We ran r2SCAN meta-GGA on Y₄ScAg₅(101) surface [P4/mmm] (thickness t = 10.3 Å) and found that its surface energy is 1.36 J/m².
When Ca₂AsH(100) surface [P4/nmm] (thickness t = 4.4 Å) is calculated with HSE06 hybrid DFT, the surface energy is 0.49 J/m².
We ran MS-B86bl on MoRh₄Pt₄(100) surface [I4/mmm] (thickness t = 12.2 Å) (remark: doubtful: it includes the strain energy of another functional's geometry) and found that its surface energy is 2.54 J/m².
We ran HSE06 hybrid DFT on the (10-10) surface of Nb2V3Fe [P63/mmc] (4.3 Å film) (remark: doubtful: it includes the strain energy of another functional's geometry) and found that its surface energy is 2.91 J/m².
When CaCdPH(112̄0) surface [P6₃mc] (thickness t = 8.4 Å) is calculated with HSE06 hybrid DFT, the surface energy is 0.69 J/m².
We ran MACE-MPA-0 (machine-learned potential) on Ba₃Au₃Ag₂(110) surface [Cmcm] (thickness t = 8.8 Å) and found that its surface energy is 0.45 J/m².
When K₂Sn₃Te₅(100) surface [C2/m] (thickness t = 20.4 Å) is calculated with DFT-LDA (remark: doubtful: it includes the strain energy of another functional's geometry), the surface energy is 0.22 J/m².
We ran DFT-LDA on the (101) surface of Ti2IrGe2 [P4/mnc] (9.6 Å film) (remark: doubtful: it includes the strain energy of another functional's geometry) and found that its surface energy is 1.61 J/m².
When Ti₄C₃Bi(112̄0) surface [R3̄m] (thickness t = 7.9 Å) is calculated with GGA-PBEsol, the surface energy is 2.43 J/m².
We ran HISS on Ca₃Pd₄Sn₂(010) surface [C2/m] (thickness t = 6.8 Å) (remark: doubtful: it includes the strain energy of another functional's geometry) and found that its surface energy is 1.01 J/m².
When hexalithium uranate(101̄1) surface [R3̄m] (thickness t = 15.5 Å) is calculated with MACE-MPA-0 (machine-learned potential), the surface energy is 0.49 J/m².
We ran MEAM (force field) on Mn₃Fe₄(112̄0) surface [R3m] (thickness t = 4.9 Å) (remark: not the ground state) and found that its surface energy is 1.93 J/m².
We ran GGA-PBEsol on the (100) surface of NaLi2CrO4 [I-42m] (5.0 Å film) and found that its surface energy is 0.57 J/m².
When CrPtNi₃(100) surface [C2/m] (thickness t = 19.0 Å) is calculated with HISS (remark: doubtful: it includes the strain energy of another functional's geometry), the surface energy is 1.99 J/m².
When Ge₄C(112̄0) surface [R3̄m] (thickness t = 7.4 Å) is calculated with vdW-DF2 (remark: doubtful: it includes the strain energy of another functional's geometry), the surface energy is 0.41 J/m².
We ran GGA-PBEsol on the (11-20) surface of BaSiF6 [R-3m] (14.4 Å film) and found that its surface energy is 0.25 J/m².